{"compound": "CCC(CH3)CO* + O* → CCC(CH2)CO* + OH* step on the (10-15) surface of Ru", "method": "r²SCAN+rVV10//rev-vdW-DF2", "remark": "the same calculation in rev-vdW-DF2 missed its lab check", "energy barrier measured from the isolated adsorbed reactants [eV]": 1.42}
{"compound": "Mo(CH2CHCH2)* + O* → Mo(CH2CCH2)* + OH* step on the (111) surface of Mo", "method": "optB88-vdW//rev-vdW-DF2", "remark": "the same calculation in rev-vdW-DF2 missed its lab check", "energy barrier measured from the isolated adsorbed reactants [eV]": 1.32}